Computed values

According to PET-OMat-S (machine-learned potential), monoclinic SiSn in Cm, no. 8 ((001) in-plane biaxial strain of -0.5%) has an energy relative to the unstrained structure of 0.453 meV atom⁻¹ and a mean in-plane stress (negative in compression) of -0.497 GPa.
At the r²SCAN level, V4CoNi3Si4 in Pmm2 (at 8 GPa) shows a density of states within about 0.4 eV of the Fermi energy of 0.542 states/eV per atom.
According to PET-OMat-S (machine-learned potential), monoclinic Y2TaMoCSi2 in Cm, no. 8 (remark: without LO-TO splitting) has a highest optical phonon frequency at Γ of 743 1/cm.
At the PET-OMAD-S (machine-learned potential) level, KHgTlCl6 in P312 shows a K0 of 14 GPa.
At the HSE06 level, hexagonal ScAuNiGa in P63mc, no. 186 shows a computed band gap Eg of 0.00 eV.
According to PBEsol, tetragonal Gd2Ni2In in P4/mbm, no. 127 has a density of states within about 0.2 eV of the Fermi energy of 0.710 states/eV per atom, a spin polarization ratio near the Fermi energy of -6.66 %, a Voigt–Reuss–Hill shear modulus of 37.02 GPa, a Young's modulus E in the Hill approximation of 97.36 GPa, a C11 of 127.1 GPa and a C12 of 65.96 GPa.
According to HSE06, orthorhombic NpPt in Cmcm, no. 63 (+3% biaxial (001) strain at constant perpendicular cell length) (remark: doubtful: the cell isn't fully relaxed) has a magnetic moment per atom of 2.15 μ_B/atom.
According to r²SCAN, Mg3Pd4Ga2 in P-3m1 (-1.2% biaxial strain in the (0001) plane) has a lattice parameter a of 4.324 Å, a c lattice constant of 8.446 Å, a ρ of 7.749 g/cm^3, an average nearest-neighbour interatomic distance of 2.643 Å, a distance from magnesium to the closest atom in its first coordination shell of 2.640 Å and a maximum first-shell bond length around magnesium of 3.270 Å.